Q: What does HSE06 on r²SCAN geometries give for an In atom (with a share of the trapped electrons; neighbours O at 2.13, 2.25, 2.43 and 2.45 Å; nearest metal Zn at 2.62 Å; 3.02 Å from the defect) at interstitial H (charge -1; as a hydroxyl; nearest metals Ga at 2.4 Å, Zn at 2.5 Å, Zn at 2.5 Å, Ga at 2.8 Å and In at 3.0 Å) in amorphous multicomponent oxide with In, Ga and Zn cations in a mole ratio of 1:4:1 (remark: such values missed their lab check, which had only other elements; a learned potential made the glass; it may ionize in a larger cell; metals trap two of the electrons, and in HSE06 such forms are almost never as stable as charge +1)?
A: The QCC C_Q for In-115 is -382 MHz and the η_Q is 0.31.